{"compound": "Cl-covered Si(001)-2×1", "system": "reaction AsH3(g) + Cl* → AsH2* + HCl(g) (exchange with a surface group; the two bonds swap partners) at a surface Ge atom next to Ge, 2.36 nm² cell", "method": "r²SCAN+rVV10", "new As-Ge bond length in the product [Å]": 2.44}